formula & case & method & remark & sole stable charge state within the InP band gap [e] \\
\hline
interstitial H near the interface of Al2O3 on In-terminated InP(001) & 0.7 Å into the amorphous Al2O3 from interface 2, the lower cation-terminated (001) face of InP against Al2O3, bonded to 1 O at charge +1, bonded to 1 In at charge -1 & HISS & one site in one model; shallow levels aren't counted; includes a wider rearrangement of the stack; its depth differs with its charge & 1 \\